DFT results

formula  space group  theory  result
olivine iron germanium sulfide  -  r²SCAN with the gap of HSE06, with independent particles  Im(ñ) of the film at 193 nm 1.37; film RI at 193 nm 2.66
Ba$_{11}$FH$_{24}$KO$_{3}$Ru$_{4}$  No. 83  r²SCAN with the gap of HSE06, with independent particles  Im(ñ) of the film at 193 nm 1.23; film RI at 193 nm 2.20
La$_{5}$O$_{6}$Te$_{3}$Y  No. 44  r²SCAN+rVV10 with the gap of HSE06, with independent particles  Im(ñ) of the film at 193 nm 1.47; film RI at 193 nm 2.45
BGa$_{2}$Ir$_{6}$  No. 225  r²SCAN+rVV10, with independent particles  Im(ñ) of the film at 193 nm 2.00; film RI at 193 nm 2.11; absorber thickness for OD = 3 at λ = 193 nm 52 nm